DFT results

HSE06 run on Ta2Ni3PdAu2 (C222) finished: mean density of states in a window of roughly ±0.4 eV centred on E_F = 0.579 states/eV per atom
PBEsol run on Al8Fe4Hf (No. 139), under 7.5 GPa pressure finished: mean density of states in a window of roughly ±0.4 eV centred on E_F = 0.524 states/eV per atom, degree of spin polarisation around E_F = -11.33 %, maximum site-projected spin moment = 1.168 μ_B, MCA energy (positive for easy-axis anisotropy) = -0.113 meV atom⁻¹, E_MCA/V (easy axis positive) = -1.385 MJ/m³, orbital magnetic moment of the most magnetic element = 0.026 μ_B